Computed values

| Crystal | Symmetry | System | Theory | Remark | Valence band maximum below the vacuum level [eV] | measured |
|---|---|---|---|---|---|---|
| FePTe3 | - | 2D sheet | rVV10 | - | 4.88 | - |
| Hf2ZrS6 | No. 12 | 2D sheet, 2 layers | PBE+D3(BJ) | - | 6.33 | - |
| 2H-tungsten telluride | - | 2D sheet, 4 layers | DFT (LDA) | - | 4.83 | - |
| GaAlBAs3 | No. 156 | (11-20) surface, 5.8 Å film | DFT-r2SCAN | - | 4.77 | - |
| MgO | Fm-3m | (001) surface, 10.5 Å film | PBE0@PBE | - | 6.89 | MgO (Fm-3m): ionisation energy 9.1 eV (UPS) |
| Ge4Si | No. 12 | (100) surface, 11.4 Å film, hydrogen-capped | HSEsol | doubtful: the cell's symmetry or starting geometry may have kept it from a lower structure | 5.01 | - |
| germanium monotelluride | - | 2D sheet | PW91 | - | 4.31 | - |
| PbSiGe2 | No. 156 | (11-20) surface, 4.2 Å film | DFT-PBEsol | - | 4.86 | - |
| Na2CdCl4 | Pbam | (010) surface, 11.8 Å film | DFT-PBEsol | - | 7.03 | - |
| SnSi3 | Fmm2 | (010) surface, 4.8 Å film, hydrogen-capped | DFT-PBE | - | 4.97 | - |
| Sn2CGe | No. 156 | (11-20) surface, 3.9 Å film | DFT-PBEsol | - | 4.22 | - |
| zirconium titanate | No. 4 | (001) surface, 5.1 Å film | DFT-PBE | - | 4.50 | - |
| YNaOS | P3m1 | (11-20) surface, 4.2 Å film | DFT-PBEsol | - | 4.90 | - |
| rhombohedral aluminium carbide | - | (11-20) surface, 5.0 Å film | r²SCAN+D3(BJ) | - | 4.77 | - |
| ZrSnSe4 | Imma | (110) surface, 8.2 Å film | DFT-PBE | - | 5.86 | - |
| gallium orthotantalate | No. 141 | (110) surface, 9.1 Å film | DFT-PBEsol | - | 7.62 | - |